First-principles data

RPBE on rescaled rev-vdW-DF2 geometries run on subsurface O_i at the Al-terminated γ-TiAl(110) surface, indices of the four-atom cell, the most weakly bound atom of an adsorbed layer of 10.2 O atoms/nm² (7 per cell), with the others left on the surface, most stable site up to 2.15 Å deep (remark: the same calculation in rev-vdW-DF2 missed its lab check on pure metals; metastable, as a structure with another adatom moved lies lower) finished: relative energy vs. surface O = 0.29 eV